Calculated properties

## KBSe₂ (Fddd, No. 70), compare: mixture
LDA against the same mixture results
LDA decomposition energy (compound minus competing-phase mixture): 40 meV atom⁻¹

## KSnN (P6₃mc, No. 186)
r²SCAN+rVV10 results
density: 4.72 g/cm^3
decomposition energy ΔE_d (compound minus competing phases): 98 meV atom⁻¹
cohesive energy per atom: 3.24 eV/atom